Calculated properties

[DFT (r2SCAN)] B substituting for Si at the Σ5 (310)[001] symmetric tilt grain boundary in diamond-cubic Si, charge 0, one solute atom per 0.94 nm² (remark: not checked against measurements; a carrier is delocalized, so it depends on the cell's size): ΔE_seg for the most stable segregation site, bulk Si substitutional reference (negative = attractive) = -0.12 eV